[r²SCAN+rVV10] CuAlTeS in I-42d, randomly mixed alloy: cell volume per atom = 22.3 Å3/atom
[r²SCAN+rVV10] Sn0.37Hf0.63Se2 in P-3m1, random alloy: cell volume per atom = 25.9 Å3/atom